Simulation summary

A (110) slab of MgYPd2 [P4/mmm, #123] (4.8 Å film) was studied in GGA-PBEsol, where its γ_surf equals 1.1 J/m^2.

Within r²SCAN-L, Ge_Al in WAlO4 [C2/m, #12] (1 in 6) is found to have a net spin magnetization integrated over the cell of 1 μ_B and a maximum spin magnetic moment on a single atom of 0.320 μ_B.

Within AM05, a (100) slab of Au2Cu13 [P-1, #2] (10.7 Å film) is found to have a work function φ of 4.4 eV.

A (100) slab of AlB5N6 [C2, #5] (4.0 Å film) was studied in HISS, where its E_vac − E_VBM equals 7.9 eV.